Computed values

Formula; Symmetry; Theory; Average phonon frequency [cm^-1]; Debye characteristic temperature from the first moment of the phonon spectrum [K]; Largest gap in the phonon spectrum [cm^-1]; ZPE [meV per atom]; Constant-volume specific heat capacity at 298 K [J g⁻¹ K⁻¹]
Ba3NiO9Sn2; No. 164; r²SCAN+U; 267; 513; 10; 49.7; 0.374